First-principles data

compound & symmetry & case & method & remark & result \\
\hline
trigonal Co$_3$Fe$_2$Ge & P$\bar{3}$m1 & - & SevenNet-l3i5 (machine-learned potential) & - & lowest zone-center optical phonon frequency (negative if imaginary) 54.15 cm^-1 \\
trigonal PtCd$_2$SSe$_2$ & P$\bar{3}$m1 & - & PET-OMAD-S (machine-learned potential) & - & lowest zone-center optical phonon frequency (negative if imaginary) 55.70 cm^-1 \\
cubic magnesium iron hydride (Mg$_2$FeH$_6$) & Fm$\bar{3}$m & +2.25% [110]/[001] shear strain & MACE-MPA-0 (machine-learned potential) & - & lowest zone-center optical phonon frequency (negative if imaginary) 179.6 cm^-1 \\
Ca2LuSbO6 & C2/m & - & MACE-MPA-0 (machine-learned potential) & - & lowest zone-center optical phonon frequency (negative if imaginary) 69.56 cm^-1 \\
tetragonal Zn$_2$NiPd$_3$ & P4/mmm & - & DFT-PBEsol & - & lowest zone-center optical phonon frequency (negative if imaginary) 102.0 cm^-1 \\
In2Ge2O7 & P43212 & on the lattice of Y2Ge2O7 & DFT-PBEsol & - & lowest zone-center optical phonon frequency (negative if imaginary) 51.54 cm^-1 \\
monoclinic Ni$_2$Pt$_2$Ge$_3$Si & Pm & - & PET-OMat-S (machine-learned potential) & - & lowest zone-center optical phonon frequency (negative if imaginary) 73.37 cm^-1 \\
CaB2O4 & Cccm & - & DFT-PBEsol & - & lowest zone-center optical phonon frequency (negative if imaginary) 114.4 cm^-1; average ε$_∞$ 3.003; mean long-wavelength refractive index 1.733 \\
orthorhombic Au$_4$Ti & Pnma & - & PET-MAD-S 1.6 (machine-learned potential) & - & lowest zone-center optical phonon frequency (negative if imaginary) 29.99 cm^-1 \\
triclinic C$_{10}$H$_{12}$N$_2$O$_8$S$_2$ & P$\bar{1}$ & at p = 1 GPa & PET-OMAD-S+D3(BJ) (machine-learned potential) & - & lowest zone-center optical phonon frequency (negative if imaginary) 46.94 cm^-1 \\
rhombohedral Sn$_3$MgC$_4$N$_8$ & R$\bar{3}$m & - & DFT-PBEsol & - & lowest zone-center optical phonon frequency (negative if imaginary) -134.0 cm^-1 \\
rhombohedral Ba$_2$KO$_6$Br & R$\bar{3}$ & - & MACE-MPA-0 (machine-learned potential) & doubtful & lowest zone-center optical phonon frequency (negative if imaginary) 29.01 cm^-1 \\
C10H2I2O2S2 & P21/c & at 1.5 GPa & rVV10 & - & lowest zone-center optical phonon frequency (negative if imaginary) 12.88 cm^-1 \\
hexagonal Co$_3$MoB$_2$ & P6/mmm & - & HSE12s & - & lowest zone-center optical phonon frequency (negative if imaginary) 88.24 cm^-1 \\
monoclinic Cr$_2$WTaC$_4$ & C2/m & - & PET-OMat-S (machine-learned potential) & - & lowest zone-center optical phonon frequency (negative if imaginary) -134.9 cm^-1 \\
triclinic C$_3$H$_5$NO$_2$ & P$\bar{1}$ & - & r2SCAN+D3(BJ) & - & lowest zone-center optical phonon frequency (negative if imaginary) 78.13 cm^-1 \\
In$_{3}$GaAlSb$_{5}$ & Imm2 & - & PET-MAD-S 1.6 (machine-learned potential) & - & lowest zone-center optical phonon frequency (negative if imaginary) 37.50 cm^-1 \\
trigonal Hf$_9$Mg$_2$CaP$_3$ & P$\bar{3}$m1 & - & MACE-MPA-0 (machine-learned potential) & - & lowest zone-center optical phonon frequency (negative if imaginary) 18.02 cm^-1 \\
tetragonal Nb$_2$WTaSi$_4$As$_4$ & I4mm & - & PET-OMat-S (machine-learned potential) & - & lowest zone-center optical phonon frequency (negative if imaginary) 109.9 cm^-1 \\
tetragonal Al$_3$MgSr & I$\bar{4}$m2 & - & SevenNet-0 (machine-learned potential) & - & lowest zone-center optical phonon frequency (negative if imaginary) 86.08 cm^-1 \\
monoclinic TaNb$_2$SiGe$_5$ & C2 & - & DFT-PBEsol & - & lowest zone-center optical phonon frequency (negative if imaginary) 93.76 cm^-1 \\
MgZr8 & P6/mmm & - & MACE-MPA-0 (machine-learned potential) & - & lowest zone-center optical phonon frequency (negative if imaginary) 58.27 cm^-1 \\
tetragonal In$_2$BP$_2$As & I$\bar{4}$m2 & - & PET-OMat-S (machine-learned potential) & - & lowest zone-center optical phonon frequency (negative if imaginary) 32.75 cm^-1 \\
CS14 & R-3m & at 1.5 GPa & DFT (LDA) & - & lowest zone-center optical phonon frequency (negative if imaginary) 50.56 cm^-1 \\